Simulation summary

Q: What does HSE give for lanthanum lutetium oxide (LaLuO3) (R-3)?
A: The E_f is -3.56 eV/atom.

Q: What does r²SCAN give for the (11-1) surface of MnFe3Ga (P21/m)?
A: The γ_surf is 2.01 J m-2.

Task: estimate the r²SCAN result for RbB4N4 (P-6m2).
Answer: computed E_g 0.00 eV

Task: estimate the r²SCAN result for the (11-21) surface of La3RuPt2In3 (P-62m) (remark: on the RuIn side of (11−21), nearest to Ru).
Answer: adsorption energy ΔE_ads of CH4 dissociated into neighboring fragments, calculated with r2SCAN 0.26 eV

Task: estimate the r2SCAN+rVV10 result for RbSbO3 (P6_322).
Answer: E_f -1.80 eV/atom

Task: estimate the r2SCAN+rVV10 result for HgSe6S2 (C2).
Answer: total magnetic moment per atom 0.00 Bohr magnetons per atom

Q: What does r²SCAN give for Ni5Fe4S4 (I4/m)?
A: The modulus of rigidity is 39 GPa and the elastic modulus is 99 GPa.

Q: What does r2SCAN+rVV10 give for BiF5 (Pnma)?
A: The total magnetic moment per atom is 0.00 Bohr magnetons per atom.

Q: What does r2SCAN+rVV10 give for a neutral Ag vacancy in Ag4PbCd2SnS8 (P-4)?
A: The vacancy-induced Δμ_tot is 0.00 μB.

Task: estimate the r²SCAN result for Nb3MoBS4 (I4/mcm).
Answer: mean atomic volume 29.2 Å³ per atom

Task: estimate the r2SCAN+rVV10 result for Zn2ScTe4 (C2/m).
Answer: bulk modulus 39 GPa

Q: What does r²SCAN give for the (100) surface of Ti4N5 (I4/m)?
A: The γ_surf is 1.47 J m-2.

Task: estimate the the study of a defect (r2SCAN, against HSE06's band edges) result for Sb_Te in Zn5Te4Se (C2).
Answer: ΔE_f of the defect at midgap under optimal growth conditions for its formation 0.26 eV

Task: estimate the RPA, on RPBE's structures result for the (0001) RhBi2 surface (P31m) (sites: 1).
Answer: oxygen adsorption energy in the random phase approximation 1.49 eV, E_ads^RPA(OH) 0.69 eV and RPA adsorption energy of O relative to that of OH 0.81 eV

Q: What does r²SCAN give for Li29Mg6Ni4 (I4/mmm)?
A: The bulk modulus is 19 GPa.

Task: estimate the HSE result for HfSn3O8 (P2/m).
Answer: computed direct gap E_g^dir 3.44 eV and computed fundamental gap including spin–orbit effects 3.44 eV

In the lab, TlF (Pbcm) shows a density of 8.23 g/cm³ (277 K) and a cohesive energy of 582 kJ/mol (heats of formation).
Q: What does r²SCAN give for thallium fluoride (TlF) (Pm-3m)?
A: The theoretical density is 9.79 g/cm³ and the energy of cohesion is 3.25 eV/atom.

Q: What does r²SCAN give for the (0001) 1T-zirconium disulfide surface (P-3m1)?
A: The γ_surf is 0.04 J m-2.

Task: estimate the LDA result for Sc6Rh8Hg3 (P4/mmm) (compare: mixture).
Answer: LDA equilibrium volume 16.32 Å³ per atom and E_form calculated within the LDA -0.755 eV/atom

Q: What does HSE06+D3 give for (NO2)8Ag(PF6)7F6 (Cmmm)?
A: The mean atomic volume is 12.6 Å³ per atom.

Task: estimate the r²SCAN result for N-Nb2O5 (C2/m).
Answer: total magnetic moment per atom 0.00 Bohr magnetons per atom

Q: What does r²SCAN give for the (100) surface of Y7Ga16Sb (Amm2)?
A: The γ_surf is 1.14 J m-2.

Q: What does r²SCAN give for the (010) PdPtGaAl surface (P2_1)?
A: The γ_surf is 1.38 J m-2.

Q: What does r2SCAN+rVV10 give for CsTaNiAs2 (I-4m2)?
A: The theoretical density is 7.15 g/cm³, the energy of cohesion is 4.61 eV/atom and the density of states at the Fermi level is 0.172 per eV per atom.

Q: What does r²SCAN give for the (102) SrAcAlTiO6 surface (P4/nmm)?
A: The ionization energy is 6.46 eV.

Q: What does HSE give for Ba3Sr9Bi4I4Br8 (P4/mmm)?
A: The total magnetic moment per atom is 0.00 Bohr magnetons per atom.

Task: estimate the r2SCAN+rVV10 result for LaGaTe2 (P2_1/m).
Answer: computed E_g 1.27 eV

Task: estimate the r2SCAN+U result for V9SiO25 (P-1) (remark: the magnetic order is undecided).
Answer: total magnetic moment per atom 0.03 Bohr magnetons per atom

Q: What does r2SCAN+rVV10 give for the (111) surface of Hg(NO3)2 (Pa-3)?
A: The semilocal ionization energy is 8.21 eV and the semilocal EA is 5.64 eV.

Task: estimate the r2SCAN+rVV10 result for Na2HI (P4/nmm).
Answer: E_ST (hole) 0.77 eV and depth of the in-gap state of the self-trapped hole 4.21 eV

Task: estimate the the study of adsorption in HSE06 (starting from r2SCAN's structures) result for the (010) Ga2TaSbO8 surface (P2/c).
Answer: HSE06 adsorption energy of H2O -0.75 eV

Q: What does r2SCAN+rVV10 give for the (0001) NaLiSc2Te4 surface (R-3m)?
A: The γ_surf is 0.38 J m-2.